First-principles data

According to r²SCAN+rVV10, the etch step *Ga + *AsH + HF(g) + H2O(g) → *Ga-F + *AsH-H + H2O(g) (HF splitting its H-F bond over Ga and AsH, with H2O as the proton's relay) on OH/H-terminated GaAs(110) (OH on every top Ga, H on every top As) (1.35 nm² cell) (remark: the surface is metastable, as it has a lower form) has a new Ga–F bond length in the product of 1.81 Å and a new As–H bond length in the product of 1.50 Å.